First-principles data

SrMg₂PtGa, (100) surface slab, about 9 Å thick, with indium in place of the outermost gallium
functional: HISS
electronic DOS in a window of about ±0.2 eV centered on the Fermi energy: 0.457 states/eV per atom

ZrNbSb (100) surface [Pnma], 7.3 Å thick
functional: HSE06
electronic DOS in a window of about ±0.2 eV centered on the Fermi energy: 0.554 states/eV per atom

ZrNiSi (001) surface [I4/mmm], 19.4 Å thick
functional: r2SCAN
electronic DOS in a window of about ±0.2 eV centered on the Fermi energy: 0.628 states/eV per atom

Zr₂AsN, (110) surface slab, approx. thickness: 8 Å, orientation: {100} (parent cubic basis), substitution: C for outermost As
functional: AM05
remark: doubtful
electronic DOS in a window of about ±0.2 eV centered on the Fermi energy: 0.321 states/eV per atom

Zr₂CoNi (100) surface [P2₁/m], 9.8 Å thick
functional: PBEsol
electronic DOS in a window of about ±0.2 eV centered on the Fermi energy: 0.909 states/eV per atom

Nb₂Mo (100) surface [I4/mmm], 8.0 Å thick
functional: PBEsol
electronic DOS in a window of about ±0.2 eV centered on the Fermi energy: 1.055 states/eV per atom

HfTi2Si2 [P4/mbm], (100) surface, 6.9 Å film
functional: r2SCAN+SOC
electronic DOS in a window of about ±0.2 eV centered on the Fermi energy: 1.049 states/eV per atom

FeB₂ (101̄0) surface [P6₃/mmc], 4.8 Å thick
functional: r2SCAN
electronic DOS in a window of about ±0.2 eV centered on the Fermi energy: 0.236 states/eV per atom
spin polarization near the Fermi level: -15.25 %
maximum local spin moment: 1.212 μ_B

Ca₂Rh (111) surface [Fm3̄m], 7.9 Å thick
functional: HSEsol
electronic DOS in a window of about ±0.2 eV centered on the Fermi energy: 0.617 states/eV per atom

Cu₃Si (0001) surface [P6₃/mmc], 4.1 Å thick
functional: r2SCAN
remark: doubtful
electronic DOS in a window of about ±0.2 eV centered on the Fermi energy: 0.408 states/eV per atom

MgYAuAg, (110) surface slab, about 7 Å thick, with mercury in place of the outermost silver
functional: WC
electronic DOS in a window of about ±0.2 eV centered on the Fermi energy: 0.762 states/eV per atom

LaRh₂Zn₅ (010) surface [Immm], 3.7 Å thick
functional: HSEsol
remark: doubtful
electronic DOS in a window of about ±0.2 eV centered on the Fermi energy: 0.336 states/eV per atom

Ti₃Ru (110) surface [P4/mmm], 4.3 Å thick
functional: r2SCAN
electronic DOS in a window of about ±0.2 eV centered on the Fermi energy: 1.194 states/eV per atom

TiTe₂ [P6₃mc], freestanding sheet, 2-layer-thick film
functional: r2SCAN+D3(BJ)-ATM+SOC
electronic DOS in a window of about ±0.2 eV centered on the Fermi energy: 0.433 states/eV per atom

Pd2P [Fm-3m], (111) surface, 13.0 Å film
functional: BEEF-vdW
remark: doubtful
electronic DOS in a window of about ±0.2 eV centered on the Fermi energy: 0.653 states/eV per atom

W₃CrB₄ (100) surface [Imm2], 7.7 Å thick
functional: rev-vdW-DF2
electronic DOS in a window of about ±0.2 eV centered on the Fermi energy: 0.678 states/eV per atom

ZrNiCuSi₂ (100) surface [I4̄m2], 3.7 Å thick
functional: r2SCAN
electronic DOS in a window of about ±0.2 eV centered on the Fermi energy: 0.449 states/eV per atom

Fr₂WOCl₅ (100) surface [I4mm], 7.1 Å thick
functional: r2SCAN+rVV10
electronic DOS in a window of about ±0.2 eV centered on the Fermi energy: 0.537 states/eV per atom

MgPd₄Sn₂ [R3̄m]
functional: r2SCAN-L
electronic DOS in a window of about ±0.2 eV centered on the Fermi energy: 0.464 states/eV per atom

Nb2Si [I4/mcm], (100) surface, 6.1 Å film
functional: MVS
electronic DOS in a window of about ±0.2 eV centered on the Fermi energy: 1.406 states/eV per atom

MoP₂ (100) surface [Cmc2₁], 7.8 Å thick
functional: r2SCAN
electronic DOS in a window of about ±0.2 eV centered on the Fermi energy: 0.718 states/eV per atom

NbGe, (001) surface slab, about 10 Å thick, with tantalum in place of the outermost niobium
functional: r2SCAN
electronic DOS in a window of about ±0.2 eV centered on the Fermi energy: 0.403 states/eV per atom

Ta₂Al, (101) surface slab, thickness t ≈ 10 Å
functional: HSE06
electronic DOS in a window of about ±0.2 eV centered on the Fermi energy: 0.619 states/eV per atom

Heusler NbCo2Al [Fm-3m], (110) surface, 6.3 Å film
functional: HSE12s
electronic DOS in a window of about ±0.2 eV centered on the Fermi energy: 0.537 states/eV per atom
spin polarization near the Fermi level: 28.78 %
maximum local spin moment: 1.832 μ_B